We ran HSE06 hybrid DFT on MgZr6O12 in R-3 and found that its calculated bandgap is 0.0 eV.
We ran r2SCAN meta-GGA on PdSb2Zr in P4/nmm (remark: metallic, and in good metals electrons carry most of the heat) and found that its B/G is 2.68, its v_l is 4.29 km s⁻¹, its transverse acoustic velocity is 2.14 km s⁻¹, its mean sound velocity v_m is 2.40 km s⁻¹, its Θ_D is 258 K and its κ_L,min is 0.62 W m-1 K-1.
When Ba3Ru2O7 in Cmmm is calculated with r2SCAN+rVV10, the mass density is 7.02 g/cm³.
We ran r2SCAN meta-GGA on Pd4Ge3Si in Pm and found that its mean imaginary part of the interband dielectric function from 800 to 2500 nm is 28.